First-principles data

Q: What does r²SCAN+D3(BJ) give for Zr2NbReS8 [Imm2] (remark: doubtful: the average over energy may be far from the value at the Fermi level itself, and can even change the other way)?
A: The density of electronic states g(E) within roughly 0.4 eV on either side of the Fermi level is 0.302 states/eV per atom.

Q: What does r2SCAN meta-GGA give for ordered Zr0.75Ti0.25Se [Fdd2] ((100) in-plane biaxial strain of -2.4%, no out-of-plane cell relaxation)?
A: The density of electronic states g(E) within roughly 0.4 eV on either side of the Fermi level is 0.443 states/eV per atom, the strain energy per atom is 22.07 meV atom⁻¹ and the direction-averaged in-plane stress σip (positive for tension) is -7.944 GPa.

Q: What does HSE06 hybrid DFT give for Cu3AgPb2Te6 [P1]?
A: The density of electronic states g(E) within roughly 0.4 eV on either side of the Fermi level is 0.188 states/eV per atom.

Task: estimate the r²SCAN+rVV10 result for Ni5CuIn9 [P31m].
Answer: density of electronic states g(E) within roughly 0.4 eV on either side of the Fermi level 0.284 states/eV per atom